Crystal; System; Method; Remark; Result
Ni(CH2CHCH2)2 adsorbed on the (111) face of NiSi terminated by both nickel and silicon and already bearing 2.6 silicon adatoms per square nanometer; periodic surface cell of 1.16 square nanometres; rev-vdW-DF2; -; "adsorbate net charge from Bader charge analysis -0.76 e; ΔΦ_ads -0.67 eV; highest adsorbate normal-mode frequency (harmonic approximation) 3123 1/cm"
N2H4(ad) on an Ir(111) slab preloaded with 1.9 C5H4Et groups per nm²; periodic surface cell of 1.61 square nanometres; rev-vdW-DF2; -; "adsorbate net charge from Bader charge analysis 0.19 e; ΔΦ_ads -0.04 eV; highest adsorbate normal-mode frequency (harmonic approximation) 3370 1/cm"
CH4 adsorption on clean P4_2/mnm GeO2(110); coverage 0.93 × 10¹⁴ cm⁻², molecular state; r2SCAN+rVV10; -; "Q_Bader(adsorbate), net 0.02 e; E_vac(after adsorption) − E_vac(before adsorption) -0.21 eV"
Ru(acac) adsorbed on Al-terminated RuAl(100) precovered with 13.6 O per nm²; 1.61 nm² cell, acac: acetylacetonate; rev-vdW-DF2; "the surface itself rearranges; the layer rearranges into a lower form than its reference; an adsorbed atom has sunk below the surface; the layer has a lower arrangement that the search missed; the search may have missed a lower arrangement of the layer; may include a further rebuilding of the surface"; "adsorbate net charge from Bader charge analysis -0.83 e; ΔΦ_ads -0.75 eV; highest adsorbate normal-mode frequency (harmonic approximation) 3101 1/cm"
CO on GaN(0001) where there are three F to every four outermost Ga atoms; coverage 0.95 × 10¹⁴ cm⁻², molecular state; r2SCAN+rVV10; the slab has an unscreened polarization field; "Q_Bader(adsorbate), net 0.12 e; E_vac(after adsorption) − E_vac(before adsorption) -0.28 eV"
Si2Cl6 adsorbed on the Si-terminated (111) face of CoSi2 after preadsorption of 5.4 CH2CHCH2 species per nm²; periodic surface cell of 1.12 square nanometres; rev-vdW-DF2; the surface itself rearranges; "adsorbate net charge from Bader charge analysis -0.01 e; ΔΦ_ads -0.04 eV; highest adsorbate normal-mode frequency (harmonic approximation) 590 1/cm"
AlCl3 adsorbed on the (110) face of IrAl terminated by both aluminum and iridium and already bearing 15.6 iridium adatoms per square nanometer; periodic surface cell of 1.02 square nanometres; rev-vdW-DF2; an adsorbed state may be short-lived; "adsorbate net charge from Bader charge analysis 0.28 e; ΔΦ_ads 0.40 eV; highest adsorbate normal-mode frequency (harmonic approximation) 517 1/cm"
Al(iPr-amd)(CH3) adsorbed on Al/Cu-terminated η2-CuAl(001) (axes b < c < a); iPr-amd: N,N'-diisopropylacetamidinate; rev-vdW-DF2; -; "adsorbate net charge from Bader charge analysis -1.03 e; ΔΦ_ads at an area of 1.48 nm² per adsorbate -0.64 eV; highest adsorbate normal-mode frequency (harmonic approximation) 3048 1/cm"